We ran RPBE on rescaled r²SCAN geometries on cleavage fracture on a (111) plane decorated with In_Al substitutional defects in Al (space group #225) (In areal density 3.63 nm⁻², i.e. 1 per 4 in-plane primitive cells, uncharged cell, interlayer spacing 2.30 Å at the cut) (remark: not checked against measurements) and found that its relaxed work of separation W_sep (both surfaces combined) is 0.990 J/m2.
When cleavage through a sheet of Zn on Co sites in the (0001) plane of Co (space group P63/mmc) (4.78 Zn per nm² or 1 per 4 primitive cells of the plane, neutral cell, cut between atomic planes 1.98 Å apart) is calculated with GGA-PBEsol (remark: not checked against measurements), the relaxed work of separation W_sep (both surfaces combined) is 4.45 J/m2.
We ran PBEsol on rescaled r²SCAN geometries on cleavage through a sheet of Ni on Cu sites in the (111) plane of Cu (space group Fm-3m) (4.52 Ni per nm² or 1 per 4 primitive cells of the plane, neutral cell, cut between atomic planes 2.06 Å apart) (remark: not checked against measurements) and found that its relaxed work of separation W_sep (both surfaces combined) is 3.48 J/m2.